{"formula": "α-cristobalite SiO2(101) with 4.9 single silanols per nm²", "case": "C atom (in C10H26MoN3O; bonded to N and 3 C; one of 2 alike) of the adsorbed product of the step O-Mo(NtBu)2(NMe2)* + H2O → O-Mo(NtBu)(NHtBu)(NMe2)(OH)* (earlier: Mo(NtBu)2(NMe2)2 binds at O-H and loses NMe2 as HNMe2), coverage 0.61 per nm²", "xc": "HSE06 ΔSCF on r²SCAN+rVV10 geometries", "remark": "not checked against measurements; the product may have lower forms", "core-level C 1s binding-energy shift (relative to C bonded to N and 3 C in gaseous Mo(NtBu)2(NMe2)2) [eV]": 0.69}